(001) Li2W5S12 surface (No. 3) by r²SCAN+rVV10 → surface energy 0.1 J/m²
(001) Nb2S surface (No. 129) by r²SCAN+D4 → surface energy 0.3 J/m²
CuIn2VSe4 (C2), (001) surface by r²SCAN+rVV10 → surface energy 0.2 J/m²
Pd6GaSb (P4/mmm), (001) surface by r2SCAN → surface energy 1.5 J/m²
(211) Ba2Fe2O5 surface (No. 123) by r2SCAN → surface energy 0.8 J/m²
(110) antiperovskite La3SnC surface by r²SCAN+rVV10 (remark: perhaps lowered by a distortion) → surface energy 1.0 J/m²
(010) SrNiIn4 surface (No. 63), no spin by r2SCAN → surface energy 0.8 J/m²
(001) Pr3Sm2Ge3 surface (No. 108) by r2SCAN → surface energy 0.9 J/m²
Be27PoS26 (R3m), (0001) surface by r2SCAN (remark: may be polar) → surface energy 0.9 J/m²
LiMg2CdAlS5 (C2), (041) surface by r²SCAN+rVV10 → surface energy 0.8 J/m²
MnCoC (P21/c), (11-1) surface by r2SCAN → surface energy 1.9 J/m²
(100) Cs6MgGe8 surface (No. 205) by r2SCAN → surface energy 0.2 J/m²
YPtSb (F-43m), (210) surface by r²SCAN+rVV10 → surface energy 1.5 J/m²
(100) Hf15WO32 surface (No. 1) by r2SCAN → surface energy 1.7 J/m²
(001) La2Lu3YMoSb2 surface (No. 25) by r2SCAN → surface energy 0.6 J/m²
Rb2HgI2Cl2 (P21/m), (001) surface by r²SCAN+rVV10 → surface energy 0.2 J/m²
HfNi2Si2 (I4/mmm), (112) surface, no spin by r2SCAN → surface energy 2.1 J/m²
Mg3Cu2Be (Fd-3m), (211) surface by r2SCAN → surface energy 1.3 J/m²
(211) Ba2TiTaO6 surface (No. 225) by r2SCAN → surface energy 1.3 J/m²
(100) ZrCu4Cd surface (No. 216) by r2SCAN → surface energy 1.9 J/m²
(210) schafarzikite-type ZnSb2O4 surface by r2SCAN → surface energy 0.4 J/m²
(011) Nb4Pt4In3Ga surface (No. 25) by r²SCAN+rVV10 → surface energy 1.7 J/m²
(120) Sr4LaAsSe4 surface (No. 84) by r²SCAN+rVV10 → surface energy 0.6 J/m²
Os2GaAl3 (C2), (100) surface by r2SCAN → surface energy 2.2 J/m²
(311) zinc-blende BAs surface by r2SCAN (remark: may be polar) → surface energy 1.9 J/m²
(211) Bi13O20 surface (No. 195) by r2SCAN (remark: perhaps lowered by a distortion) → surface energy 0.5 J/m²
(114) Ca9Ru2O9 surface (No. 139) by r2SCAN → surface energy 0.9 J/m²
(105) V2Tc2Si surface (No. 139) by r2SCAN → surface energy 2.8 J/m²
(111) TiTa2CO2 surface (No. 38) by r2SCAN → surface energy 2.0 J/m²
Mg11Zn4ScS16 (I4/mmm), (001) surface by PBEsol → surface energy 0.5 J/m²
LiHfCu4 (F-43m), (210) surface by r2SCAN → surface energy 1.8 J/m²
Hf3CoIrCuInSb2 (Pm), (110) surface by r2SCAN → surface energy 1.0 J/m²